DFT results

At the r²SCAN level, Ti at the Σ9 (221)[1-10] symmetric tilt grain boundary in fcc Rh (substituting for Rh 2.4 Å from the boundary plane, one solute atom per 0.87 nm²) (remark: this method missed its lab check) shows a solute binding energy relative to a substitutional site in bulk Rh, negative if bound of 0.19 eV.